DFT results

AlGaPSb (P3m1), neutral vacant aluminum site (next to 1 P and 3 Sb), 48 atoms per supercell, pure elements as reference | DFT (LDA) (remark: doubtful: it includes the strain energy of another functional's geometry) | defect formation energy: 2.2 eV
InAlSc4Si4 (P4/m) | DFT (LDA) | energy of formation: -0.8 eV/atom
GaIn4As5(100) surface (I-4), 4.7 Å slab | DFT (LDA) (remark: doubtful: it includes the strain energy of another functional's geometry) | surface energy: 0.9 J/m2
Zn4Cd3S4Se3 (R3m), neutral sulfur antisite on the selenium site (site 2 of 3), 42-atom supercell | DFT-HSE06 | mean outward shift of the defect site's first shell of neighbours: -0.087 Å | largest shift of a host atom: 0.095 Å
Al6BAs7 (R3m), boron-site beryllium, 1-in-4 replacement | DFT-r2SCAN | substitution energy: -1.1 eV
MoWSi2(110) surface (P4mm), 8.9 Å slab | DFT-r2SCAN | mean distance to the nearest neighbour: 2.553 Å | distance between the film's outermost nuclei: 6.976 Å | shortest distance between two atoms: 2.503 Å
ZnCuS2 (P-4m2) | PET-OMAD-S (machine-learned potential) | shear modulus (Hill average): 17.51 GPa | Young's modulus (Hill average): 49.01 GPa | Poisson's ratio (Hill average): 0.399 | longitudinal speed of sound in a polycrystal: 4.848 km/s | transverse speed of sound in a polycrystal: 1.984 km/s | elastic Debye temperature: 255.1 K
TlY2RbS4(11-20) surface (P-6m2), 8.0 Å slab | HISS (remark: doubtful: it includes the strain energy of another functional's geometry) | surface energy: 0.6 J/m2